Computed values

Crystal & System & Functional & Remark & Result \\
\hline
Ga-doped antipolar orthorhombic Pbca Hf0.5Zr0.5O2 with 6.25% Ga on the cation sites and 1.56% charge-compensating O vacancies on the O sites & clamped to the polar phase's (001) plane at -2% biaxial strain, in its own lowest orientation, one quasi-random Hf15Zr15Ga2O63 cell & HSE06 on r2SCAN+rVV10 geometries & not checked against measurements & theoretical VBM–CBM gap (counting any defect levels) 5.25 eV \\
180° domain boundary on (21-30) in wurtzite ZnO & an IDB* with a kink every 2½ cells, whose step moves those kinks, at +3% biaxial strain across the polar axis & r2SCAN+rVV10 & not checked against measurements; small changes of the gap are unreliable & theoretical VBM–CBM gap (of a single domain, on the supercell's k-mesh) 1.24 eV; theoretical VBM–CBM gap (with the walls, on the supercell's k-mesh) 1.23 eV; VBM position relative to the single-domain VBM 0.02 eV; CBM shift with respect to the single domain 0.01 eV \\
perovskite SrHfO3 with 1 Sr substituting for Hf and 1 O vacancy per 8 formula units & lowest arrangement found, stress-free, space group P1 & r2SCAN+rVV10 & not checked against measurements & theoretical VBM–CBM gap 2.87 eV \\
wurtzite AlN with Sc on 33.3% of the cation sites, with the dopants confined to every second basal plane & stress-free, Al32Sc16N48 cell & r2SCAN meta-GGA & the same calculation in HSE06 missed its lab check & theoretical VBM–CBM gap (counting any defect levels) 3.87 eV \\